* BiMnInO₆ [P3̄1c]: r2SCAN+U and HSE06 high-frequency relative permittivity 5.57, ionic contribution to the dielectric constant 9.60, refraction index 2.36, optical birefringence 0.363, normal-incidence reflectance below the band gap 0.164, electronic polarizability volume 15.4 Å³ per formula unit